First-principles data

Within transition-state theory on rev-vdW-DF2//r2SCAN+rVV10 (no better than guessing on published processes), the initial uptake of tris(dimethylamino)silane after the inhibitor (dimethylamino)trimethylsilane (100 Pa; a full layer wherever it stays) on bare W(110) as against amorphous SiO2 with 4.1 × 10¹⁴ OH/cm² (precursor supplied at 10 Pa) (remark: this method missed its lab check on sticking probabilities; first steps on ideal surfaces, not a film's selectivity; one patch of a glass that a learned potential made; the limits are for a further step that takes 1 s or no time; the slab has a lower form; this approach missed its lab check on selectivity; uptake on SiO2 is rough; uptake on W(110) may be too high) is found to have a lower bound on log10(r_uptake on W(110) / r_uptake on SiO2) at 150 °C of -2.2, a lower bound on log10(r_uptake on W(110) / r_uptake on SiO2) at 250 °C of -4.4, a maximum log10 ratio of uptake rates, W(110) over SiO2, at 150 °C (upper bound) of 8.7 and a maximum log10 ratio of uptake rates, W(110) over SiO2, at 250 °C (upper bound) of 6.9.